Calculations on a (110)-oriented tetragonal Hg2SSe surface [I-42d] (t_film = 12.7 Å) with PBEsol+D3(BJ) yield an electron affinity of 5.04 eV.
With hybrid DFT (HSE06), we obtain for the (100) surface of ScMnPt2 [I4/mmm] (8.2 Å film) a work function of 4.11 eV.
With DFT-PBEsol, we obtain for monoclinic Sn4Zn4CaBa3 [C2/m] a density of states within about 0.4 eV of the Fermi level of 0.360 states/eV per atom.
Calculations on a P dopant on a Sn site in antifluorite SnCa2 (substituted fraction x = 1/8) with hybrid DFT (HSE06) yield a theoretical gap between filled and empty levels of 0.000 eV.